DFT results

Compound & Case & Functional & Remark & (0/+1) level's depth below the conduction band minimum [eV] & (−1/0) level's depth below the conduction band minimum [eV] & (0/+1) level relative to the valence band maximum [eV] & (−1/0) level relative to the valence band maximum [eV] \\
\hline
N on O's site in amorphous InGaZnO4 & at an O site originally bonded to Ga at 1.83 Å, Ga at 1.85 Å, Zn at 1.96 Å & r2SCAN & a learned potential made the glass; not checked against measurements, and a related check on crystals missed; a single hole may be bound too weakly; one site in one model & 1.32 & 0.26 & 0.12 & 1.19 \\